Calculated properties

Task: estimate the r2SCAN, harmonic result for BaGe2Rh3 (Imma, no. 74).
Answer: minimum optical phonon frequency at q = 0 (r2SCAN, imaginary given as negative) 58 cm-1, highest Γ-point phonon frequency without LO-TO splitting (r2SCAN) 266 cm-1, minimum r2SCAN phonon frequency at cell-doubling zone-boundary points (negative if imaginary) 6 cm-1, largest imaginary phonon frequency (r2SCAN, given as negative, 0 if none) 0 cm-1, highest phonon frequency calculated with r2SCAN 274 cm-1 and mode-averaged phonon frequency ω_avg from the r2SCAN meta-GGA 147 cm-1

Task: estimate the DFT (r2SCAN) result for SiTaTi(011) surface (Fddd, no. 70) (remark: on (011), with the saddle 0.79 eV below the gas).
Answer: activation barrier E_a for dissociative adsorption of H2O(g) calculated with the r2SCAN functional 0.00 eV